First-principles data

r2SCAN+SOC run on Ca2AuCu [P4/mmm] finished: D(E) averaged from about 0.4 eV below to about 0.4 eV above EF = 0.594 states/eV per atom
r2SCAN+SOC run on MoTaS2Se2 [Pmc21], neutral Ta_Mo defect, supercell size: 24 atoms finished: D(E) averaged from about 0.4 eV below to about 0.4 eV above EF = 0.480 states/eV per atom
TM run on Ta7Nb [I4/mmm], Zr substituting for Ta (site 1 of 3), 14.3% Zr finished: D(E) averaged from about 0.4 eV below to about 0.4 eV above EF = 1.412 states/eV per atom
r2SCAN+rVV10 run on Pt2Nb [Immm], Cr_Nb defect, 1 in every 9 substituted finished: D(E) averaged from about 0.4 eV below to about 0.4 eV above EF = 0.542 states/eV per atom, near-EF spin polarization = 1.35 %, maximum site-projected spin moment = 3.037 μ_B
r2SCAN+rVV10+SOC run on Mo2CoNiSi2 [R3m], Zn substituting for Si (4-fold site), 1 in 8 finished: D(E) averaged from about 0.4 eV below to about 0.4 eV above EF = 1.075 states/eV per atom
AM05 run on Co4Hf3Ge2Si2 [Immm] finished: D(E) averaged from about 0.4 eV below to about 0.4 eV above EF = 0.655 states/eV per atom
LAK run on B1 NbC finished: D(E) averaged from about 0.4 eV below to about 0.4 eV above EF = 0.368 states/eV per atom
DFT-HSE06 run on NiCo2TiSi2 [P21/m], neutral Co_Ni defect, supercell size: 24 atoms finished: D(E) averaged from about 0.4 eV below to about 0.4 eV above EF = 0.345 states/eV per atom
DFT-r2SCAN run on LuB2C [Pbam] finished: D(E) averaged from about 0.4 eV below to about 0.4 eV above EF = 0.168 states/eV per atom
DFT (LDA) run on MnGaGe [P4/nmm] finished: D(E) averaged from about 0.4 eV below to about 0.4 eV above EF = 0.566 states/eV per atom, near-EF spin polarization = 4.16 %, maximum site-projected spin moment = 2.664 μ_B [lab value: ordered moment 1.66 μB (Cu2Sb type, for Mn, M(I) site)]
DFT-r2SCAN run on Bi2La4AsTe [P2/m] finished: D(E) averaged from about 0.4 eV below to about 0.4 eV above EF = 0.340 states/eV per atom
DFT-HSE06 run on ZnPd6Zr [P4/mmm] finished: D(E) averaged from about 0.4 eV below to about 0.4 eV above EF = 0.379 states/eV per atom